DFT results

r2SCAN with HSE06 band edges gives AlAs(001) contacted by Y3Ge5 (remark: this method failed a lab check: a barrier's change between two contacts on one III–V crystal; this method failed a lab check: a barrier's change between two nitrides or other such compounds on Si or Ge) a barrier height ΦBn of 0.64 eV and a barrier height ΦBp of 1.36 eV.

r2SCAN with HSE06 band edges gives CdSe(10-10) contacted by Ni (remark: this method failed a lab check: a barrier's change between two contacts on one III–V crystal; this method failed a lab check: a barrier's change between two nitrides or other such compounds on Si or Ge) a barrier height ΦBn of -0.08 eV and a barrier height ΦBp of 1.49 eV.